Simulation summary

compound	system	theory	remark	average bond length for the stretching mode [Å]
α-cristobalite SiO2(101) surface with 4.9 single silanol groups per nm²	band of the O-H stretch of weakly hydrogen-bonded OH bonded to Si (the higher in wavenumber of 2 such; one mode per cell) at the reacting site after the step Hf-O-H* + AlMe3 → Hf-O-AlMe2* + CH4 (earlier: HfCl4 binds at O-H and loses Cl as HCl, then H2O replaces the grafted group's Cl with OH, releasing HCl (three times)), cell area 1.6 nm²	PBEsol	the product may have lower forms	0.975